- B adatom on W(211): DFT (PBEsol) nearest W neighbor distance at the minimum-energy binding site 2.17 Å, adatom height at the lowest-energy site, relative to the outermost atom of the clean surface 0.57 Å, net Bader charge at the lowest-energy adsorption site -0.73 e, Hirshfeld spin moment (absolute value) of the adsorbed atom at its global-minimum adsorption site 0.00 μB